Computed values

r2SCAN+rVV10//rev-vdW-DF2 gives the step Rh(CH2CHCH2)(CO)2* + O* → Rh(CH2CHCH)(CO)2* + OH* on Rh(211) with a preadsorbed O coverage of 7.5 nm⁻² (1.07 nm² cell) (remark: the same calculation in rev-vdW-DF2 missed its lab check on clean surfaces' barriers; the layer rearranges into a higher form than its reference, and a lower one may exist; the slab's lower magnetic state isn't used; it binds differently on the clean surface) a ΔEa,app (covered − clean), with gas-phase reference states of 2.53 eV.

r2SCAN+rVV10//rev-vdW-DF2 predicts that the reaction CH3CH(CH3)OH* → CH3CH(CH3)O* + H* on Ru(0001) precovered with 1.9 (Cp) per nm² (1.59 nm² cell) (remark: the same calculation in rev-vdW-DF2 missed its lab check on clean surfaces' barriers; the clean surface's cell may differ in width) has a ΔEa,app (covered − clean), with gas-phase reference states of 0.10 eV.